Computed values

AuGa [Pnma], (001) surface plane, 6.3 Å film by PBEsol+D3 (remark: doubtful: it includes the strain energy of another functional's geometry) -> surface energy 1.39 J/m2
CuGaSSe [Cc], (010) surface plane, 7.7 Å film by DFT-PBEsol -> ionization energy 5.29 eV